DFT results

According to r2SCAN+rVV10//rev-vdW-DF2, adsorbed C₆H₆ on Si-terminated Mo₅Si₃(110) (remark: the same calculation in rev-vdW-DF2 missed its lab check on binding energies) has a ΔG of adsorption at 200 °C and a pressure of 10 Pa, harmonic adsorbate model of 0.65 eV, a ΔG of adsorption at 300 °C and a pressure of 10 Pa, harmonic adsorbate model of 0.92 eV and a ΔG of adsorption at 400 °C and a pressure of 10 Pa, harmonic adsorbate model of 1.19 eV. At the r2SCAN+rVV10//rev-vdW-DF2 level, SiH₃Cl* on Si/Ti-terminated Ti₅Si₃(0001) (remark: the same calculation in rev-vdW-DF2 missed its lab check on binding energies; run without spin, with rev-vdW-DF2's change with spin added; the program warned about an electronic state) shows a ΔG of adsorption at 200 °C and a pressure of 10 Pa, harmonic adsorbate model of -1.55 eV, a ΔG of adsorption at 300 °C and a pressure of 10 Pa, harmonic adsorbate model of -1.29 eV and a ΔG of adsorption at 400 °C and a pressure of 10 Pa, harmonic adsorbate model of -1.04 eV. According to rev-vdW-DF2, I adatom on Si-terminated tetragonal WSi₂(112) (remark: this method missed its lab check on binding energies) has a ΔG of adsorption at 200 °C and a pressure of 10 Pa, harmonic adsorbate model of -1.76 eV, a ΔG of adsorption at 300 °C and a pressure of 10 Pa, harmonic adsorbate model of -1.56 eV and a ΔG of adsorption at 400 °C and a pressure of 10 Pa, harmonic adsorbate model of -1.35 eV. According to r2SCAN+rVV10//rev-vdW-DF2, MoBr₄_ads on molybdenum (110) (remark: the same calculation in rev-vdW-DF2 missed its lab check on binding energies; some starts fell apart, so it may be short-lived) has a ΔG of adsorption at 200 °C and a pressure of 10 Pa, harmonic adsorbate model of -5.19 eV, a ΔG of adsorption at 300 °C and a pressure of 10 Pa, harmonic adsorbate model of -4.90 eV and a ΔG of adsorption at 400 °C and a pressure of 10 Pa, harmonic adsorbate model of -4.62 eV. At the r2SCAN+rVV10//rev-vdW-DF2 level, Al(CH3CH(CH2)CH3)2(CH2CHCH2) adsorbed on Al/Rh-terminated RhAl(110) (remark: the same calculation in rev-vdW-DF2 missed its lab check on binding energies; a bond is so stretched that an adsorbate may be little more than its pieces) shows a ΔG of adsorption at 200 °C and a pressure of 10 Pa, harmonic adsorbate model of -1.47 eV, a ΔG of adsorption at 300 °C and a pressure of 10 Pa, harmonic adsorbate model of -1.17 eV and a ΔG of adsorption at 400 °C and a pressure of 10 Pa, harmonic adsorbate model of -0.86 eV. According to r2SCAN+rVV10//rev-vdW-DF2, adsorbed N(CH₃)₃ on Al-terminated RuAl(100) (remark: the same calculation in rev-vdW-DF2 missed its lab check on binding energies) has a ΔG of adsorption at 200 °C and a pressure of 10 Pa, harmonic adsorbate model of 0.22 eV, a ΔG of adsorption at 300 °C and a pressure of 10 Pa, harmonic adsorbate model of 0.47 eV and a ΔG of adsorption at 400 °C and a pressure of 10 Pa, harmonic adsorbate model of 0.72 eV. At the r2SCAN+rVV10//rev-vdW-DF2 level, RhF₄/RhSi(011) (MnP-type, Si-terminated, axes b < a < c) (remark: the same calculation in rev-vdW-DF2 missed its lab check on binding energies) shows a ΔG of adsorption at 200 °C and a pressure of 10 Pa, harmonic adsorbate model of -4.95 eV, a ΔG of adsorption at 300 °C and a pressure of 10 Pa, harmonic adsorbate model of -4.67 eV and a ΔG of adsorption at 400 °C and a pressure of 10 Pa, harmonic adsorbate model of -4.40 eV. According to optB88-vdW//rev-vdW-DF2, Ti(N(CH3)2)2Cl2 adsorbed on Al-terminated γ-TiAl(110) (remark: the same calculation in rev-vdW-DF2 missed its lab check on binding energies) has a ΔG of adsorption at 200 °C and a pressure of 10 Pa, harmonic adsorbate model of -0.62 eV, a ΔG of adsorption at 300 °C and a pressure of 10 Pa, harmonic adsorbate model of -0.26 eV and a ΔG of adsorption at 400 °C and a pressure of 10 Pa, harmonic adsorbate model of 0.09 eV. According to RPBE//rev-vdW-DF2, AlH₂(hfac)/Rh(111) (hfac: hexafluoroacetylacetonate) (remark: the same calculation in rev-vdW-DF2 missed its lab check on binding energies; some starts fell apart, so it may be short-lived) has a ΔG of adsorption at 200 °C and a pressure of 10 Pa, harmonic adsorbate model of 0.71 eV, a ΔG of adsorption at 300 °C and a pressure of 10 Pa, harmonic adsorbate model of 1.03 eV and a ΔG of adsorption at 400 °C and a pressure of 10 Pa, harmonic adsorbate model of 1.35 eV. At the rev-vdW-DF2 level, Hacac adsorbed on Al-terminated θ-CuAl2(001) (Hacac: acetylacetone (enol)) (remark: this method missed its lab check on binding energies) shows a ΔG of adsorption at 200 °C and a pressure of 10 Pa, harmonic adsorbate model of -0.49 eV, a ΔG of adsorption at 300 °C and a pressure of 10 Pa, harmonic adsorbate model of -0.18 eV and a ΔG of adsorption at 400 °C and a pressure of 10 Pa, harmonic adsorbate model of 0.13 eV. According to rev-vdW-DF2, SiH₂I₂* on Co/Si-terminated CoSi₂(110) (remark: this method missed its lab check on binding energies) has a ΔG of adsorption at 200 °C and a pressure of 10 Pa, harmonic adsorbate model of 0.34 eV, a ΔG of adsorption at 300 °C and a pressure of 10 Pa, harmonic adsorbate model of 0.60 eV and a ΔG of adsorption at 400 °C and a pressure of 10 Pa, harmonic adsorbate model of 0.85 eV. At the rev-vdW-DF2 level, adsorbed H₂O on Al-terminated Al₃Ta(110) (remark: this method missed its lab check on binding energies) shows a ΔG of adsorption at 200 °C and a pressure of 10 Pa, harmonic adsorbate model of 0.53 eV, a ΔG of adsorption at 300 °C and a pressure of 10 Pa, harmonic adsorbate model of 0.74 eV and a ΔG of adsorption at 400 °C and a pressure of 10 Pa, harmonic adsorbate model of 0.95 eV. At the r2SCAN+rVV10//rev-vdW-DF2 level, adsorbed SiClF₃ on Si-terminated Mo₃Si(110) (remark: the same calculation in rev-vdW-DF2 missed its lab check on binding energies) shows a ΔG of adsorption at 200 °C and a pressure of 10 Pa, harmonic adsorbate model of 0.83 eV, a ΔG of adsorption at 300 °C and a pressure of 10 Pa, harmonic adsorbate model of 1.05 eV and a ΔG of adsorption at 400 °C and a pressure of 10 Pa, harmonic adsorbate model of 1.28 eV. According to optB88-vdW//rev-vdW-DF2, SiCl₂I₂* on Co/Si-terminated CoSi(100) (remark: the same calculation in rev-vdW-DF2 missed its lab check on binding energies; an adsorbed state has a lower form, perhaps behind a barrier) has a ΔG of adsorption at 200 °C and a pressure of 10 Pa, harmonic adsorbate model of -0.13 eV, a ΔG of adsorption at 300 °C and a pressure of 10 Pa, harmonic adsorbate model of 0.13 eV and a ΔG of adsorption at 400 °C and a pressure of 10 Pa, harmonic adsorbate model of 0.40 eV. At the r2SCAN+rVV10//rev-vdW-DF2 level, Si-terminated IrSi(011) slab (axes b < a < c) carrying adsorbed C₂H₄ (remark: the same calculation in rev-vdW-DF2 missed its lab check on binding energies) shows a ΔG of adsorption at 200 °C and a pressure of 10 Pa, harmonic adsorbate model of -0.16 eV, a ΔG of adsorption at 300 °C and a pressure of 10 Pa, harmonic adsorbate model of 0.09 eV and a ΔG of adsorption at 400 °C and a pressure of 10 Pa, harmonic adsorbate model of 0.35 eV. According to optB88-vdW//rev-vdW-DF2, SiCl₂ adsorbed on the ScSi (010) face terminated by scandium and silicon (c axis shortest, b axis longest) (remark: the same calculation in rev-vdW-DF2 missed its lab check on binding energies) has a ΔG of adsorption at 200 °C and a pressure of 10 Pa, harmonic adsorbate model of -2.01 eV, a ΔG of adsorption at 300 °C and a pressure of 10 Pa, harmonic adsorbate model of -1.76 eV and a ΔG of adsorption at 400 °C and a pressure of 10 Pa, harmonic adsorbate model of -1.51 eV. According to rev-vdW-DF2, SiI₄ on (110)-oriented tetragonal MoSi₂ with a mixed Mo/Si terminating layer (remark: this method missed its lab check on binding energies) has a ΔG of adsorption at 200 °C and a pressure of 10 Pa, harmonic adsorbate model of -1.89 eV, a ΔG of adsorption at 300 °C and a pressure of 10 Pa, harmonic adsorbate model of -1.62 eV and a ΔG of adsorption at 400 °C and a pressure of 10 Pa, harmonic adsorbate model of -1.36 eV. At the optB88-vdW//rev-vdW-DF2 level, Al(N(CH3)2)2Cp adsorbed on Al/Co-terminated CoAl(110) (remark: the same calculation in rev-vdW-DF2 missed its lab check on binding energies; the program warned about an electronic state) shows a ΔG of adsorption at 200 °C and a pressure of 10 Pa, harmonic adsorbate model of -1.55 eV, a ΔG of adsorption at 300 °C and a pressure of 10 Pa, harmonic adsorbate model of -1.20 eV and a ΔG of adsorption at 400 °C and a pressure of 10 Pa, harmonic adsorbate model of -0.84 eV. According to rev-vdW-DF2, ScCp2Cl adsorbed on Al/Sc-terminated Al3Sc(111) (remark: this method missed its lab check on binding energies) has a ΔG of adsorption at 200 °C and a pressure of 10 Pa, harmonic adsorbate model of -0.03 eV, a ΔG of adsorption at 300 °C and a pressure of 10 Pa, harmonic adsorbate model of 0.25 eV and a ΔG of adsorption at 400 °C and a pressure of 10 Pa, harmonic adsorbate model of 0.52 eV. According to r2SCAN+rVV10//rev-vdW-DF2, Ni(dmap)2 adsorbed on Ni/Si-terminated NiSi(111) (dmap: 1-dimethylamino-2-propoxide) (remark: the same calculation in rev-vdW-DF2 missed its lab check on binding energies; some starts fell apart, so it may be short-lived) has a ΔG of adsorption at 200 °C and a pressure of 10 Pa, harmonic adsorbate model of -1.56 eV, a ΔG of adsorption at 300 °C and a pressure of 10 Pa, harmonic adsorbate model of -1.27 eV and a ΔG of adsorption at 400 °C and a pressure of 10 Pa, harmonic adsorbate model of -0.98 eV. According to optB88-vdW//rev-vdW-DF2, an adsorbed Cl atom on the Si-terminated PtSi(011) surface (axes b < a < c) (remark: the same calculation in rev-vdW-DF2 missed its lab check on binding energies) has a ΔG of adsorption at 200 °C and a pressure of 10 Pa, harmonic adsorbate model of -2.80 eV, a ΔG of adsorption at 300 °C and a pressure of 10 Pa, harmonic adsorbate model of -2.60 eV and a ΔG of adsorption at 400 °C and a pressure of 10 Pa, harmonic adsorbate model of -2.40 eV. At the rev-vdW-DF2 level, adsorbed Al(CH₃)ClF on Al-terminated Al₃Ti(110) (remark: this method missed its lab check on binding energies) shows a ΔG of adsorption at 200 °C and a pressure of 10 Pa, harmonic adsorbate model of -0.47 eV, a ΔG of adsorption at 300 °C and a pressure of 10 Pa, harmonic adsorbate model of -0.21 eV and a ΔG of adsorption at 400 °C and a pressure of 10 Pa, harmonic adsorbate model of 0.06 eV. According to r2SCAN+rVV10//rev-vdW-DF2, Si-terminated NbSi₂(101̄2) with an adsorbed I atom (remark: the same calculation in rev-vdW-DF2 missed its lab check on binding energies) has a ΔG of adsorption at 200 °C and a pressure of 10 Pa, harmonic adsorbate model of -1.89 eV, a ΔG of adsorption at 300 °C and a pressure of 10 Pa, harmonic adsorbate model of -1.68 eV and a ΔG of adsorption at 400 °C and a pressure of 10 Pa, harmonic adsorbate model of -1.48 eV. According to r2SCAN+rVV10//rev-vdW-DF2, AlH3(N(CH3)3) adsorbed on W(110) (remark: the same calculation in rev-vdW-DF2 missed its lab check on binding energies) has a ΔG of adsorption at 200 °C and a pressure of 10 Pa, harmonic adsorbate model of -3.04 eV, a ΔG of adsorption at 300 °C and a pressure of 10 Pa, harmonic adsorbate model of -2.77 eV and a ΔG of adsorption at 400 °C and a pressure of 10 Pa, harmonic adsorbate model of -2.50 eV.